DFT results

Formula; Symmetry; Case; Theory; Remark; Lowest principal value of the elastic dipole difference, saddle point minus orientation-averaged ground state (positive = expansive) [eV]; Middle eigenvalue of ΔP = P_saddle − ⟨P_ground state⟩, with ⟨ ⟩ the average over orientations (positive for lattice expansion) [eV]; Largest principal value of the saddle-point elastic dipole tensor relative to the orientationally averaged ground-state dipole tensor (positive for lattice expansion) [eV]
indium phosphide; -; migration of the Ti(In)–V(In) pair, path: the lowest for long-range travel, charge -2; r2SCAN; this method missed its lab check; -2.3; -0.1; 4.2
cubic yttria; -; Li diffusing interstitially, path: the lowest for long-range travel, charge +1; r2SCAN; not checked against measurements; -3.7; -3.7; -0.4
4H-silicon carbide; -; migration of the N(Si)–V(Si) pair, path: the lowest for long-range travel within one plane, charge -2; r2SCAN; "the supercell may bias an open shell's anisotropy; not checked against measurements"; -9.9; 12.5; 30.9
monoclinic hafnia; P21/c, no. 14; Ca diffusing interstitially, path: the lowest for long-range travel within one plane, charge +2; r2SCAN; "a rival form or path lies close; not checked against measurements"; 5.8; 11.2; 12.6
theta-aluminum oxide; -; Li diffusing interstitially, path: the lowest for long-range travel along one line, charge +1; r2SCAN; not checked against measurements; -2.4; -0.6; 5.2
hafnium silicate; I41/amd, no. 141; C diffusing interstitially, path: the lowest for long-range travel along one line, charge -2; PBEsol; "a rival form or path lies close; not checked against measurements"; -21.9; -7.6; -0.2
B31 nickel monosilicide; -; migration of the P(Si)–V(Si) pair, path: the lowest for long-range travel; RPBE; "a rival form or path lies close; not checked against measurements"; 2.0; 6.1; 8.0
magnesium oxide; -; migration of the N(O)–V(O) pair, path: the lowest for long-range travel, charge +1; HSE06; "a rival form or path lies close; not checked against measurements"; -7.5; -0.4; 17.9
aluminum nitride; -; Zr diffusing interstitially, path: the lowest for long-range travel within one plane, charge +2; PBEsol; not checked against measurements; -7.8; -4.1; 1.5
beta-silicon nitride; P63/m, no. 176; C diffusing interstitially, path: the lowest for long-range travel along one line, charge -2; HSE06; not checked against measurements; -16.9; -2.1; 10.5
rhodium metal; -; migration of the Ti(Rh)–V(Rh) pair, path: the lowest for long-range travel; PBEsol; "a rival form or path lies close; this method missed its lab check"; 0.2; 0.9; 12.4
sinoite (disilicon dinitride oxide); -; Ru diffusing interstitially, path: the lowest for long-range travel along one line, charge +1; PBEsol; "a rival form or path lies close; the supercell may bias an open shell's anisotropy; not checked against measurements"; 2.5; 4.4; 8.9
bixbyite indium(III) oxide; Ia-3, no. 206; Pt diffusing interstitially, path: the lowest for long-range travel, charge +2; r2SCAN; "depends on the cell's size; not checked against measurements"; -1.7; 11.0; 14.4
quartz (silica); P3221, no. 154; Be diffusing interstitially, path: the lowest for long-range travel along one line, charge +2; r2SCAN; not checked against measurements; -2.3; 0.3; 0.4
cubic Sc2O3; Ia-3; C migration by the interstitial mechanism, path: the lowest for long-range travel, charge +4; r2SCAN; "a rival form or path lies close; not checked against measurements"; -9.0; 2.2; 3.1
β-gallium(III) oxide; C2/m, no. 12; Br diffusing interstitially, path: the lowest for long-range travel along one line, charge +1; HSE06; not checked against measurements; -10.3; -5.9; 3.4
silicon; -; Cr diffusing interstitially, path: the lowest for long-range travel, charge +1; HSE06; the same calculation in r2SCAN missed its lab check; -0.1; 5.0; 5.0
HfZrO4; Pc; Zn migration by the interstitial mechanism, an ordered alloy, path: the lowest for long-range travel along one line, charge 0; PBEsol; "a rival form or path lies close; not checked against measurements"; -1.9; 4.3; 12.3
aluminum; -; H diffusing interstitially, path: the lowest for long-range travel; PBEsol; "a rival form or path lies close; this method missed its lab check"; -0.6; 0.6; 0.6
zinc-blende Si0.5Ge0.5; -; Zn diffusing interstitially, an ordered alloy, path: the lowest for long-range travel, charge +2; PBEsol; "a rival form or path lies close; not checked against measurements"; 0.6; 2.4; 2.4
C54-titanium disilicide; -; migration of the Zn(Ti)–V(Ti) pair, path: the lowest for long-range travel along one line; RPBE; not checked against measurements; 2.3; 10.6; 15.0
gallium nitride; -; Ar diffusing interstitially, path: the lowest for long-range travel within one plane, charge 0; r2SCAN; not checked against measurements; -12.5; 7.9; 9.6
gallium phosphide; -; N diffusing interstitially, path: the lowest for long-range travel, charge -1; r2SCAN; not checked against measurements; -4.7; 2.6; 3.1
aluminum arsenide; -; O diffusing interstitially, path: the lowest for long-range travel, charge -2; HSE06; "a rival form or path lies close; not checked against measurements"; -9.3; -7.3; 9.8
IGZO; P2/m, no. 10; Co diffusing interstitially, with its cations ordered, path: the lowest for long-range travel along one line, charge +2; r2SCAN; "a rival form or path lies close; the supercell may bias an open shell's anisotropy; not checked against measurements"; -5.2; -0.7; 4.8
wurtzite ZnO; P63mc; Li migration by the interstitial mechanism, path: the lowest for long-range travel along one line, charge +1; PBEsol; "a rival form or path lies close; not checked against measurements"; -0.8; 2.0; 2.0
tungsten; -; He diffusing interstitially, path: the lowest for long-range travel; r2SCAN; the same calculation in PBEsol missed its lab check; -1.4; 1.3; 1.8
gold; -; migration of the Co(Au)–V(Au) pair, path: the lowest for long-range travel; r2SCAN; "a rival form or path lies close; the same calculation in PBEsol missed its lab check"; 1.4; 2.0; 5.7
WC-type tantalum nitride; -; migration of the Mn(Ta)–V(Ta) pair, path: the lowest for long-range travel within one plane; r2SCAN; not checked against measurements; 1.6; 2.4; 15.7
m-zirconium dioxide; -; migration of the Ge(Zr)–V(Zr) pair, path: the lowest for long-range travel along one line, charge -4; PBEsol; "a rival form or path lies close; not checked against measurements"; -14.8; -10.7; 6.6
ruthenium; -; migration of the In(Ru)–V(Ru) pair, path: the lowest for long-range travel; RPBE; "a rival form or path lies close; the same calculation in PBEsol missed its lab check"; 0.3; 1.7; 14.0
copper; -; migration of the Ag(Cu)–V(Cu) pair, path: the lowest for long-range travel; RPBE; the same calculation in PBEsol missed its lab check; -1.0; 0.2; 5.2